First-principles data

With r2SCAN+rVV10, we obtain for C10H8O6Zn (C2/c) a bulk modulus B of 15 GPa.
Calculations on NdPd2Si (Pnma) with r²SCAN yield a bulk modulus B of 125 GPa.
Calculations on Li3SbO3 (I-43m) with r²SCAN yield a bulk modulus B of 59 GPa.
Calculations on Hf4N3 (I4/mmm) with r²SCAN yield a bulk modulus B of 237 GPa.
Calculations on PdPt3Cu2 (P-3m1) with r²SCAN yield a bulk modulus B of 221 GPa.
With r2SCAN+rVV10, we obtain for Rb3SnBr6 (R-3) a bulk modulus B of 8 GPa.
Calculations on RbAgSe4 (P212121) with r2SCAN+rVV10 yield a bulk modulus B of 20 GPa.
With r²SCAN, we obtain for Sc5Pt4Al (P4/mmm) a bulk modulus B of 126 GPa.